DFT results

We ran r²SCAN molecular dynamics on one impact of a neutral 25 eV Ar atom on bare MgO(100) surface (incident along the normal, on a line that passes 0.62 Å from O at the top and 1.48 Å from Mg at the top, slab at 0 K) (remark: the total energy wasn't well conserved; one trajectory, not a mean) and found that its largest recoil energy imparted to any one magnesium atom of the target is 3.41 eV and its largest recoil energy imparted to any one oxygen atom of the target is 6.14 eV.